Computed values

| Compound | Symmetry | Case | Functional | Result |
|---|---|---|---|---|
| rock-salt YSe | Fm3̄m | - | DFT (LDA) | electronic DOS in a window of about ±0.4 eV centered on the Fermi energy 0.463 states/eV per atom |
| Fe₃O₄ | Amm2 | Fe-site Re (Re_Fe) (site 1 of 2), 1 in 18 | DFT-HSE06 | electronic DOS in a window of about ±0.4 eV centered on the Fermi energy 0.068 states/eV per atom; spin polarisation in the vicinity of the Fermi level -53.25 %; total spin moment ms of the cell 1 Bohr magnetons; largest local spin magnetic moment μ_spin 4.059 Bohr magnetons |
| In₂Pd₄LaSr₉ | P1 | middle pair | DFT-HSE06 | electronic DOS in a window of about ±0.4 eV centered on the Fermi energy 0.491 states/eV per atom |
| CaMg3Bi3 | R-3 | neutral O interstitial, 28-atom cell | v2-sregTM | electronic DOS in a window of about ±0.4 eV centered on the Fermi energy 0.310 states/eV per atom |
| La5YSb6 | C2/m | - | HISS | electronic DOS in a window of about ±0.4 eV centered on the Fermi energy 0.074 states/eV per atom |
| Ru₃NbTi₂ | P4/mmm | Ru-site Pd (Pd_Ru) (site 3 of 4), 16.7% Pd | mBEEF | electronic DOS in a window of about ±0.4 eV centered on the Fermi energy 0.838 states/eV per atom |
| Sc₅Si₃ | P6₃/mcm | - | HSE12s | electronic DOS in a window of about ±0.4 eV centered on the Fermi energy 0.462 states/eV per atom |
| AgAuPd₆ | P4/mmm | - | DFT-r2SCAN | electronic DOS in a window of about ±0.4 eV centered on the Fermi energy 1.079 states/eV per atom |